Task: estimate the LDA result for Hf3ZrN (Cm).
Answer: volume 17.8 Å³ per atom